trigonal Mg2SnO4 (No. 164), (10-11)-oriented surface by r2SCAN (remark: perhaps lowered by a distortion) → specific surface energy 0.97 J/m2
CaCdSe2 (P4/nmm), (110) surface by r2SCAN → specific surface energy 0.35 J/m2